Calculated properties

Cd3In (space group Pm-3m), cell parameters taken from NbCd3; PET-OMat-S (machine-learned potential); modulus of rigidity (Hill average) 10.95 GPa; Young's modulus (Voigt–Reuss–Hill average) 31.64 GPa; elastic stiffness c11 124.1 GPa; elastic stiffness c12 80.56 GPa; elastic stiffness c44 6.65 GPa; isotropic Poisson ratio (VRH) 0.445
YNiSb (space group F-43m); LDA; modulus of rigidity (Hill average) 66.52 GPa; Young's modulus (Voigt–Reuss–Hill average) 166.1 GPa; elastic stiffness c11 226.2 GPa; elastic stiffness c12 52.11 GPa; elastic stiffness c44 55.50 GPa
AgCd (space group P4/mmm); PET-OMat-S (machine-learned potential) (remark: doubtful: it relaxed to a cell whose proportions differ from the given one's by over 8%); modulus of rigidity (Hill average) 20.45 GPa; Young's modulus (Voigt–Reuss–Hill average) 55.71 GPa; elastic stiffness c11 98.69 GPa; elastic stiffness c12 48.73 GPa; elastic stiffness c13 59.43 GPa; elastic stiffness c33 76.75 GPa
Cu2AgSn (space group Fm-3m); PET-OMat-S (machine-learned potential); modulus of rigidity (Hill average) 17.39 GPa; Young's modulus (Voigt–Reuss–Hill average) 49.23 GPa; elastic stiffness c11 100.6 GPa; elastic stiffness c12 95.98 GPa; elastic stiffness c44 47.41 GPa; isotropic Poisson ratio (VRH) 0.416
AlN2Sc (space group P4/mmm); PBE; modulus of rigidity (Hill average) 168.4 GPa; Young's modulus (Voigt–Reuss–Hill average) 400.1 GPa; elastic stiffness c11 465.4 GPa; elastic stiffness c12 49.86 GPa; elastic stiffness c13 130.0 GPa
W3MoN4 (space group P3m1); PET-OMat-S (machine-learned potential); modulus of rigidity (Hill average) 77.95 GPa; Young's modulus (Voigt–Reuss–Hill average) 214.5 GPa; elastic stiffness c11 367.4 GPa; elastic stiffness c12 231.1 GPa; elastic stiffness c13 196.9 GPa; elastic stiffness c33 677.1 GPa
Al2NP (space group R3m); MACE-MPA-0+D3(BJ) (machine-learned potential); modulus of rigidity (Hill average) 40.32 GPa; Young's modulus (Voigt–Reuss–Hill average) 108.8 GPa; elastic stiffness c11 168.3 GPa; elastic stiffness c12 80.08 GPa; elastic stiffness c13 85.16 GPa; elastic stiffness c33 273.1 GPa
Bi2LiO4Rb (space group C2); SevenNet-0+D3(BJ) (machine-learned potential); modulus of rigidity (Hill average) 12.28 GPa; Young's modulus (Voigt–Reuss–Hill average) 31.29 GPa; isotropic Poisson ratio (VRH) 0.274; speed of sound (longitudinal, polycrystalline) 2.528 km/s; shear sound speed (polycrystalline) 1.411 km/s; Debye temperature Θ_D from the average sound velocity 174.3 K
AlGa2N3 (space group Imm2); MACE-MPA-0+D3(BJ) (machine-learned potential); modulus of rigidity (Hill average) 102.8 GPa; Young's modulus (Voigt–Reuss–Hill average) 257.0 GPa; isotropic Poisson ratio (VRH) 0.250; estimated Vickers hardness (empirical correlation) 15.53 GPa; speed of sound (longitudinal, polycrystalline) 7.694 km/s; shear sound speed (polycrystalline) 4.442 km/s
CdAl3 (space group P-6m2); PET-MAD-S 1.6 (machine-learned potential); modulus of rigidity (Hill average) 20.64 GPa; Young's modulus (Voigt–Reuss–Hill average) 56.80 GPa; elastic stiffness c11 117.8 GPa; elastic stiffness c12 70.17 GPa; elastic stiffness c13 55.14 GPa; elastic stiffness c33 98.34 GPa
4H-Ge; PET-OMat-S (machine-learned potential); modulus of rigidity (Hill average) 41.16 GPa; Young's modulus (Voigt–Reuss–Hill average) 98.52 GPa; elastic stiffness c11 112.7 GPa; elastic stiffness c12 30.98 GPa; elastic stiffness c13 17.81 GPa; elastic stiffness c33 128.8 GPa; vs expt.: Ge (Fd-3m): shear modulus = 54.5 GPa (isotropic aggregate from single-crystal elastic data), Young's modulus = 131.6 GPa (isotropic aggregate from single-crystal elastic data)
ZrMg (space group Pm-3m); PET-OMAD-S (machine-learned potential); modulus of rigidity (Hill average) 29.15 GPa; Young's modulus (Voigt–Reuss–Hill average) 76.72 GPa; isotropic Poisson ratio (VRH) 0.316